Simulation summary

Hf4AlC2S (P-6m2); r2SCAN; states at the Fermi level: 0.19 per eV per atom
Heusler Ni$_{2}$NbSn; r2SCAN; states at the Fermi level: 0.51 per eV per atom
TiPd14Ag (P4/mmm); r2SCAN; states at the Fermi level: 1.04 per eV per atom
Er2Cr2C3 (C2/m); r2SCAN; states at the Fermi level: 0.37 per eV per atom
molybdenum ruthenium boride (Mo$_{3}$RuB$_{3}$) (Cmcm); r2SCAN; states at the Fermi level: 0.54 per eV per atom
Hf$_{4}$GaSiC$_{2}$ (P$\bar{6}$m2); r2SCAN; states at the Fermi level: 0.32 per eV per atom
yttrium cadmium germanide (Y$_{2}$CdGe$_{2}$) (P4/mbm); r2SCAN; states at the Fermi level: 0.29 per eV per atom
intermetallic ZrMnSn (P6$_{3}$/mmc); r2SCAN; states at the Fermi level: 0.70 per eV per atom
rock-salt YSe (Fm-3m); r2SCAN; states at the Fermi level: 0.50 per eV per atom
intermetallic AcAl$_{2}$ (P6/mmm); r2SCAN; states at the Fermi level: 0.53 per eV per atom
intermetallic Pd$_{2}$PtGa$_{2}$ (Cmc2$_{1}$); r2SCAN; states at the Fermi level: 0.32 per eV per atom
La$_{3}$SbN (P4/mbm); r²SCAN+rVV10; states at the Fermi level: 0.66 per eV per atom
Ba4GaBi (C2/c); r2SCAN; states at the Fermi level: 0.40 per eV per atom
intermetallic VNi$_{4}$Ga (C2/m); r2SCAN; states at the Fermi level: 0.63 per eV per atom
copper tin phosphide (CuSnP) (P$\bar{6}$m2); r2SCAN; states at the Fermi level: 0.23 per eV per atom
Th$_{2}$CP (R$\bar{3}$m); r2SCAN; states at the Fermi level: 0.41 per eV per atom